{"compound": "La3CoAl3Ge2", "space_group": "P-62m", "method": "r2SCAN meta-GGA", "plasma frequency [eV]": 2.05, "rms Fermi velocity [×10⁵ m/s]": 3.47, "resistivity times mean free path [×10⁻¹⁶ Ω m²]": 42.8, "lowest plasma frequency [eV]": 1.91, "highest plasma frequency [eV]": 2.30, "resistivity times mean free path along best axis [×10⁻¹⁶ Ω m²]": 33.4}
{"compound": "Li2CeLuF8", "space_group": "I-4", "method": "r2SCAN+U", "mean Bader basin volume (Li) [Å³]": 3.1, "mean Bader basin volume (Ce) [Å³]": 16.6, "mean Bader basin volume (Lu) [Å³]": 11.2, "mean Bader basin volume (F) [Å³]": 14.4}
{"compound": "CaLaCu4", "space_group": "Immm", "method": "r2SCAN meta-GGA", "remark": "metallic, and in good metals electrons carry most of the heat", "electronic thermal conductivity by Wiedemann Franz at 300 K [W/(m K)]": 28, "bulk over shear modulus": 3.65, "longitudinal sound speed [km/s]": 3.86, "transverse sound speed [km/s]": 1.73, "mean sound speed [km/s]": 1.95, "Debye temperature [K]": 214, "minimum lattice thermal conductivity [W/(m K)]": 0.55}
{"compound": "Ti3Fe5", "space_group": "P4/mmm", "method": "r2SCAN meta-GGA", "interband ε2 (3 eV)": 19, "interband ε2 (5 eV)": 8.0}